Computed values

[ωB97X-D3(BJ)] gas-phase reaction between Ta(CH₃)₃Cl₂ and SiCl₂ yielding the insertion product Ta(SiCl₂CH₃)(CH₃)₂Cl₂: Ta-C distance (broken bond, in the product) = 3.99 Å, Ta-C Mayer bond order (broken bond, in the product) = 0.00, Ta-Si distance (new bond in the product) = 2.58 Å, Ta-Si Mayer bond order (new bond in the product) = 0.88, Si-C distance (new bond in the product) = 1.85 Å, Si-C Mayer bond order (new bond in the product) = 1.18
[ωB97X-D3(BJ)] saddle point for the gas-phase Ta(CH₃)₃Cl₂ + CH₃OH → Ta(CH₃O)(CH₃)₂Cl₂ + CH₄ protonolysis reaction, on the singlet surface: Ta-C distance (breaking bond) = 2.38 Å, Ta-C Mayer bond order (breaking bond) = 0.69, H-O distance (breaking bond) = 1.14 Å, H-O Mayer bond order (breaking bond) = 0.51, Ta-O distance (forming bond) = 2.10 Å, Ta-O Mayer bond order (forming bond) = 0.58